Calculated properties

hydroxylated alpha-Al2O3(1-102), 4.1 terminal OH nm⁻² and 4.1 bridging OH nm⁻², ordered monolayer of the aminosilane C12H29NSi (O-H* + R-SiMe2(NMe2) → O-SiMe2R* + HNMe2, R = octyl), 2.05 molecules/nm², 1 per cell by BEEF-vdW on rev-vdW-DF2 geometries (remark: not checked against measurements) => reaction energy per molecule relative to the uncoated surface and gas-phase molecules (negative = favorable) -1.39 eV
β-Ga2O3 (space group C2/m), Al on Ga's site next to interstitial O, charge 0, at a 6-fold site of Ga and a 3-fold site of O, C1 symmetry, atom: the defect's Al, with 6 O as neighbours by r2SCAN meta-GGA => on-site force constant along the stiffest axis (all other atoms fixed) 25.4 eV/Å², second-largest eigenvalue of the single-atom Hessian (all other atoms frozen) 18.2 eV/Å², on-site force constant along the softest direction (all other atoms fixed) 15.2 eV/Å²
amorphous In-Ga-Zn oxide (In:Ga:Zn = 1:4:1), O atom (bonded to 2 In and 1 Ga; to 2 In, 1 Ga and 1 Zn without the defect; 2.88 Å from the defect) at interstitial H (charge -1; as a hydroxyl; nearest metals Ga at 2.5 Å, Ga at 2.5 Å, Ga at 2.7 Å, Ga at 2.9 Å and Zn at 2.9 Å) by HSE06 on r2SCAN geometries (remark: such values missed their lab check; a learned potential made the glass; metals trap two of the electrons, and in HSE06 such forms are almost never as stable as charge +1; includes a lasting rearrangement of the glass) => C_Q(¹⁷O) 5.14 MHz
first transition state in the aqueous cleavage of the Si-O bond of Si(OH)3-OB(OH)3⁻ (a cluster model of borosilicate glass) by water (helped by NH3), 3 further explicit waters, etchant at 1 mol/L, associative path; at this point: Si-O forms and H transfer by ωB97M-V/SMD//B3LYP-D4 => Wiberg bond index of the Si–O bond to the leaving group 0.60, IAO net charge q(Si) of the central atom 1.84 e, leaving O atom charge (IAO) -0.90 e, Si-O WBO (bond being formed) 0.39
pristine rhodium (111) substrate, surface Rh atom (bonded to 9 Rh, and to O of the adsorbate; level with the adsorbate-free surface's top heavy atom; one of 3 alike) beside the adsorbed product of the step H2O → OH* + H* (H2O dissociates at a bond to H), adsorbed at a surface density of 1.01 × 10¹⁴ per cm² by PBEsol ΔSCF on r2SCAN+rVV10 geometries (remark: the product may have lower forms) => Rh 3d5/2 core-level binding energy relative to E_F (calibrated against one experimental peak) 306.93 eV, ΔE_B(Rh 3d5/2) relative to the substrate line -0.29 eV
bare anatase TiO2(101), surface O atom (bonded to 2 Ti, and to Si of the adsorbate; 0.2 Å above the adsorbate-free surface's top heavy atom) beside reacted SiH2I2 (split into H2ISi (on O and Ti) and I (on Ti)), coverage 0.86 per nm² by HSE06 ΔSCF on r2SCAN+rVV10 geometries (remark: its lab check passed, but had no case like this; other products may be lower) => O 1s binding energy (referenced to the vacuum level of the adsorbate-free surface, calibrated to one measured line) 536.68 eV, ΔE_B(O 1s) relative to the substrate line 1.04 eV
freestanding HfO2 membrane with (110) faces and 8 cation layers, derived from the tetragonal P42/nmc polymorph, indexed with a = 3.6 Å, b = 3.6 Å, c = 5.2 Å, 2 × (O → 2 F) per 26 Å² surface cell on each side by PBEsol on r2SCAN+rVV10 geometries (remark: not checked against measurements; the bare film is only metastable; it may have no barrier to the lower form; only metastable) => reaction energy relative to the bare film per O replaced by 2 F, consuming HF and releasing H2O (negative if favorable) -2.566 eV
bare Cu(100), ordered monolayer of the phosphonic acid C11H26NO3P (R-PO(OH)2 → RPO3H* + ½ H2, R = 11-aminoundecyl), 4.51 molecules per nm², 2 per cell by BEEF-vdW on rev-vdW-DF2 geometries (remark: this kind of calculation missed its lab check; such changes were mostly too negative) => work function shift ΔΦ on coating -0.13 eV
Ga1 In1 O4 Zn1 (space group P2/m), iridium-on-gallium substitution, Ga and Zn ordered in rows, charge 0, spin 1, about Cs symmetry, nucleus: O with 2 Zn at 1.96 Å, 1 Ga at 2.04 Å and 1 Ir at 2.10 Å, 2.1 Å from the atom with the most spin by r2SCAN on HSE06 geometries => nuclear quadrupole coupling constant of ¹⁷O -2.49 MHz, N↑ − N↓ in the atom's Voronoi cell 0.212 electrons
elementary step Si2H6_ad → 2 SiH3_ad on Ru(10-15) with a Si precoverage of 5.9 × 10¹⁴ atoms/cm², slab area 1.35 × 10⁻¹⁴ cm² per cell by RPBE//rev-vdW-DF2 (remark: an adsorbate has partly split; an adsorbed state may be short-lived; it may split as it lands) => reaction barrier measured from the adsorbed reactant 0.26 eV
α-cristobalite SiO2(101) with 4.9 single silanols per nm², band of the O-H stretch of weakly hydrogen-bonded OH bonded to Si (the higher in wavenumber of 2 such; 3 modes per cell) at the reacting site before the step O-H* + RuCpEt(CO)2 → O-Ru(C5H5)(CO)2* + C2H6, 1.6 nm² cell by DFT (PBEsol) (remark: not checked against measurements) => out-of-plane IR intensity per cell 3.2 km/mol
clean GaN(10-10), surface Ga atom (bonded to 3 N, and to O of the adsorbate; level with the adsorbate-free surface's top heavy atom) beside intact adsorbed O3, adsorbed at a surface density of 1.01 × 10¹⁴ per cm² by r2SCAN ΔSCF on r2SCAN+rVV10 geometries (remark: its lab check passed, but had no case like this; its calibration, in a metal, may not carry over; at best metastable, as a reacted form is lower) => Ga 2p3/2 binding energy (referenced to the vacuum level of the adsorbate-free surface, calibrated to one measured line) 1122.01 eV
hydroxylated bixbyite In2O3(111) with 3.4 bridging OH/nm², reaction O-InMe2* + O3 → O-InMe(OOOMe)* (oxidant's insertion; following O-H* + InMe3 → O-InMe2* + CH4; the grafted In is bonded to one O and one OH of the surface), slab model with a 1.78 nm² lateral cell by r2SCAN+rVV10 (remark: the saddle may be that of another motion; the surface has already gained unpaired spins) => change in activation energy on including ZPE, with the adsorbed state as the initial state 0.00 eV
Al1 Nb3 (space group Pm-3n), freestanding [110]-oriented nanowire, 0.86 nm in diameter,, Al6Nb18 per period, 24 atoms in total by PBEsol on rescaled r2SCAN geometries (remark: functionals differ widely on its moments) => maximum atomic magnetic moment 0.05 μB, algebraically smallest magnetic moment on any atom (largest moment defined as positive) 0.00 μB, sum of local magnetic moments per 24-atom cell 0.09 μB
aqueous [WO2F(OH)(H2O)2] + H⁺ + e⁻ ⇌ [WOF(OH)2(H2O)2] by PBE0-D3(BJ)/SMD//B3LYP-D4 with no outer waters (remark: the same calculation in ωB97M-V/SMD missed its lab check; the method's mean absolute error on like measurements is 0.38 V) => standard-state reduction potential referenced to SHE -0.55 V
extra H atom at an interstitial site near the amorphous ZrO2/amorphous Al2O3 interface, amorphous Al2O3 layer, 4.7 Å away from interface 2, bonded to 1 oxygen when the charge is +1 and to 2 aluminum when it is -1 by HSE06 hybrid DFT (remark: one site in one model; shallow levels aren't counted; its depth differs with its charge) => thermodynamically stable charge state with E_F at the valence band maximum of amorphous ZrO2 1 e, equilibrium charge state at E_F = E_C in a-ZrO2 -1 e